clean Ir(111), reaction W(CO)6 → W(CO)5* + CO* (dissociative adsorption), lateral cell area of 1.02 nm² by r2SCAN+rVV10 (remark: other bonds change too) → W-C distance at the transition state (a bond that the reaction breaks) 2.32 Å, lower bound on the transition state's imaginary frequency 36 cm-1